We ran r²SCAN on an As_O center (site 2 of 6) in monoclinic Sc3ZrO6 in P21/m (1 in every 24 substituted) and found that its substitution energy is 7.54 eV. We ran HSE06 on an Ag_Hg center (10-fold site) in monoclinic Ba3Hg10In in C2/m (1 in every 20 substituted) and found that its substitution energy is 0.41 eV. When Sb substituting for As (9-fold site) in SrRh6As4 in P-6m2 (1 in 12) is calculated with HSE06, the substitution energy is 0.37 eV. We ran r²SCAN on a Ge_Cu center in cubic Pt7Cu in Fm-3m (1 in every 4 substituted) (remark: doubtful) and found that its substitution energy is -0.27 eV.